Simulation summary

[PBEsol] Ti2PbBaO6 (space group I4mm): highest Γ-point phonon frequency of the simulation cell = 789.1 1/cm
[r2SCAN] ordered Na0.5Li0.5C (space group Imm2): highest Γ-point phonon frequency of the simulation cell = 1921 1/cm, mixing enthalpy with respect to Immm LiC and Immm NaC = 60.60 meV per atom
[PBEsol] ordered Mg0.5Cd0.5Te (space group P3m1): highest Γ-point phonon frequency of the simulation cell = 246.1 1/cm
[PBEsol] Cd2SbPO6, two-dimensional structure: highest Γ-point phonon frequency of the simulation cell = 984.1 1/cm
[PBEsol] alpha-MoNa2O4: highest Γ-point phonon frequency of the simulation cell = 895.6 1/cm
[r2SCAN] ScLaO3 (space group P3m1): highest Γ-point phonon frequency of the simulation cell = 681.0 1/cm
[r2SCAN] ordered CdSe0.5S0.25Te0.25 (space group Pm): highest Γ-point phonon frequency of the simulation cell = 260.1 1/cm, mixing enthalpy with respect to Pmm2 Cd4Se3Te and Pmm2 Cd4S3Te = 2.979 meV per atom
[PBEsol] ordered Hf0.25Zr0.25Ti0.5O2 (space group Amm2): highest Γ-point phonon frequency of the simulation cell = 738.5 1/cm
[SevenNet-l3i5+D3(BJ) (machine-learned potential)] AlBP2 (space group P-4m2): highest Γ-point phonon frequency of the simulation cell = 766.6 1/cm
[LDA] GaAgSeS (space group I212121): highest Γ-point phonon frequency of the simulation cell = 342.6 1/cm
[MACE-MPA-0 (machine-learned potential)] Bi2InAg3O6 (space group C2/m): highest Γ-point phonon frequency of the simulation cell = 498.8 1/cm
[PBEsol] Ag3Cl2F (space group I4/mmm): highest Γ-point phonon frequency of the simulation cell = 281.8 1/cm